hexagonal ScCuSi in P-62m; r2SCAN; density: 4.90 g/cc; energy above the convex hull of competing phases: -55 meV per atom; cohesive energy per atom: 4.89 eV/atom; density of states at the Fermi energy: 0.16 per eV per atom; vs experiment: density 4.85 g/cm³ (Fe2P type, X-ray density, X-ray powder diffraction)
cubic K3CeF6 in Fm-3m; r2SCAN+U; density: 2.85 g/cc; energy above the convex hull of competing phases: 151 meV per atom
tetragonal GdAg2 in I4/mmm; PBE; density: 9.23 g/cc; energy above the convex hull of competing phases: -39 meV per atom; cohesive energy per atom: 3.21 eV/atom; density of states at the Fermi energy: 0.51 per eV per atom
Ca6LuPt3 in P63mc; PBE; density: 5.80 g/cc; energy above the convex hull of competing phases: 14 meV per atom; cohesive energy per atom: 3.96 eV/atom; density of states at the Fermi energy: 0.50 per eV per atom
monoclinic CuNiO(PO4) in C2/c; r2SCAN; density: 4.63 g/cc; energy above the convex hull of competing phases: 37 meV per atom; cohesive energy per atom: 4.82 eV/atom
monoclinic Li6SiS4I2 in P21; r2SCAN; density: 2.65 g/cc; energy above the convex hull of competing phases: 48 meV per atom; cohesive energy per atom: 3.50 eV/atom
Li2CrCl4 in Cmmm; PBE; density: 2.39 g/cc; energy above the convex hull of competing phases: 62 meV per atom; cohesive energy per atom: 3.33 eV/atom
BeThO3 in R-3c; r2SCAN; density: 7.08 g/cc; energy above the convex hull of competing phases: 218 meV per atom; cohesive energy per atom: 7.12 eV/atom
monoclinic KCrBr3 in C2/c; r2SCAN; density: 3.60 g/cc; energy above the convex hull of competing phases: 16 meV per atom; cohesive energy per atom: 3.07 eV/atom
tetragonal LiHgPO4 in P-421m; r2SCAN+rVV10; density: 5.95 g/cc; energy above the convex hull of competing phases: -4 meV per atom; cohesive energy per atom: 4.45 eV/atom
Cd3CoO5 in P4/nmm; r2SCAN+U; density: 6.43 g/cc; energy above the convex hull of competing phases: 117 meV per atom
hexagonal RbTiBr3 in P63/mmc; r2SCAN; density: 3.97 g/cc; cohesive energy per atom: 3.54 eV/atom
monoclinic LiCuAl2Se4 in Pc; r2SCAN+rVV10; density: 4.14 g/cc; energy above the convex hull of competing phases: 9 meV per atom; cohesive energy per atom: 3.99 eV/atom
hexagonal SrAuP in P63/mmc; PBE; density: 7.41 g/cc; energy above the convex hull of competing phases: -143 meV per atom; cohesive energy per atom: 3.65 eV/atom; density of states at the Fermi energy: 0.08 per eV per atom
HfPtAl in P63/mmc; r2SCAN; density: 13.02 g/cc; cohesive energy per atom: 6.21 eV/atom; density of states at the Fermi energy: 0.53 per eV per atom
spinel NiCr2O4 in Fd-3m; r2SCAN; density: 5.27 g/cc; energy above the convex hull of competing phases: 32 meV per atom; cohesive energy per atom: 5.33 eV/atom; vs experiment: density 5.27 g/cm³ (spinel)